theta-Al2O3, nitrogen–magnesium defect pair (N_{O}–Mg_{Al}), charge-state-specific ground-state geometry
functional: DD-r2SCAN
remark: the pair may not be bound; not checked against measurements
(-/0) defect level above the top of the valence band: 2.75 eV
rate of change with pressure of E_T − E_V for the (0/-1) level: -3 meV/GPa
d(E_C − E_T)/dp, 0/-1 level: 48 meV/GPa

interstitially incorporated Mo in amorphous Na2Si2O5, averaged over cells with only the lowest-energy site of each counted
functional: PBEsol on r2SCAN geometries
remark: not checked against measurements; a learned potential made the glass
(2+/3+) defect level above the top of the valence band: 1.59 eV
(+/2+) defect level above the top of the valence band: 2.17 eV

cubic Sc2O3 (Ia-3), silver incorporated on the scandium sublattice, Wyckoff 8a site, 6-fold coordinated by O, mean neighbour distance 2.12 Å
functional: hybrid DFT (HSE06)
remark: less sure for a partly filled d or f shell; the host's gap may be too narrow
(+/2+) defect level above the top of the valence band: 0.73 eV
(+/2+) defect level below the bottom of the conduction band: 4.98 eV
(0/+) defect level above the top of the valence band: 1.13 eV
(0/+) defect level below the bottom of the conduction band: 4.59 eV
(-/0) defect level above the top of the valence band: 1.88 eV
(-/0) defect level below the bottom of the conduction band: 3.83 eV

β-Si3N4, germanium–germanium defect pair (Ge_{Si}–Ge_{Si}), N↑ − N↓ equivalent to 0 μB at q = 0 and 1 μB at q = -1
functional: DFT (r2SCAN)
remark: one charge is never the lowest (negative U); the pair isn't bound at some charges; this method missed its lab check
(-/0) defect level above the top of the valence band: 4.81 eV
(-/0) defect level below the bottom of the conduction band: 0.17 eV

hexagonal MoTe2, tantalum at an interstitial site
functional: DD-RSH-CAM
remark: a lower state may be missing; not converged with the cell's size; spin-orbit coupling matters here, and is left out; less sure for a partly filled d or f shell; this method missed its lab check
(0/+) defect level above the top of the valence band: 0.28 eV
(0/+) defect level below the bottom of the conduction band: 0.86 eV
(-/0) defect level above the top of the valence band: 0.69 eV
(-/0) defect level below the bottom of the conduction band: 0.45 eV

zinc-blende GaSb (F-43m), interstitial Li
functional: r2SCAN+rVV10 with HSE06 band edges + a hydrogenic model with r2SCAN's band mass
remark: an unsure finite-size correction; a lower state may be missing; spin-orbit coupling matters here, and is left out
(0/+) defect level above the top of the valence band: 0.88 eV
(0/+) defect level below the bottom of the conduction band: 0.00 eV

HfZrO4 (Pc), Y on Zr's site next to a vacancy of O, an ordered alloy, in its lowest form at each charge
functional: DFT (r2SCAN)
remark: one charge would lose its carrier to a band; not checked against measurements
(+/2+) defect level above the top of the valence band: -0.15 eV
rate of change with pressure of E_T − E_V for the (+2/+1) level: -5 meV/GPa
d(E_C − E_T)/dp, +2/+1 level: 18 meV/GPa

P on Se's site in free-standing monolayer WSe2 (2H) under 2% biaxial compression
functional: rev-vdW-DF2
remark: depends on the cell's size; a carrier spreads over the cell; such values missed their lab check
(-/0) defect level above the top of the valence band: 0.43 eV
(-/0) defect level below the bottom of the conduction band: 1.12 eV
ε(0/-1) vs. vacuum: -4.81 eV

oxygen interstitial (O_i) in amorphous In-Zn oxide with In:Zn = 1:2, mean across sites
functional: DFT (r2SCAN)
remark: a learned potential made the glass; not checked against measurements, and a related check on crystals missed
(2-/0) defect level above the top of the valence band: 0.37 eV

monoclinic ZrO2 (P21/c), Ir on Zr's site, net spin 1 μB at charge -4 and 0 μB at charge -5
functional: DD-r2SCAN
remark: it has rearranged away from the named sites; one charge is never the lowest (negative U)
(5-/4-) defect level above the top of the valence band: 4.83 eV
(5-/4-) defect level below the bottom of the conduction band: 1.18 eV

rhombohedral BaTiO3, ruthenium at an interstitial site
functional: DD-RSH-CAM
remark: not converged with the cell's size; a lower state may be missing; less sure for a partly filled d or f shell; an unsure finite-size correction; the carriers may be the host's own; a charge may not be stable; this method missed its lab check
(4+/6+) defect level above the top of the valence band: 0.67 eV
(4+/6+) defect level below the bottom of the conduction band: 4.52 eV

In4AsP3 (P-43m), interstitial Li, an ordered alloy
functional: HSE06 + a hydrogenic model with r2SCAN's band mass
remark: a lower state may be missing; this method missed its lab check
(0/+) defect level above the top of the valence band: 1.15 eV
(0/+) defect level below the bottom of the conduction band: 0.00 eV